Calculated properties

monoclinic RhIr2Te6 (C2/m)
functional: r²SCAN+D3(BJ)
volume: 23.8 Å³/atom

Ni2Rh2Pd (Immm)
functional: MACE-MPA-0 (machine-learned potential)
volume: 13.3 Å³/atom